First-principles data

ordered Cd0.25Zn0.75S0.75Se0.25 (Pm), Bi atom occupying a Se lattice site, under +1% of biaxial strain in the (001) plane (on the ordered crystal's own axes), 1 in 4 by PBEsol+D3(BJ) (remark: doubtful: the moment doesn't fit the electron count, so bands are partly filled on this k-mesh) -> calculated largest spacing between adjacent energy levels near the Fermi level 0.751 eV, calculated gap between the highest occupied and lowest unoccupied levels 0.000 eV